Calculated properties

AgAu3In (P3m1), substitutional Sn impurity at the In site (Sn_{In}), 1/6 substitution by GGA-PBE (remark: doubtful) → substitutional energy 0.18 eV
3R-gallium monoselenide, free-standing 2D crystal, 3 layers thick by GGA-PBE → conduction band minimum below the vacuum level 4.10 eV [measured: GaSe (phase not stated): electron affinity 3.35 eV]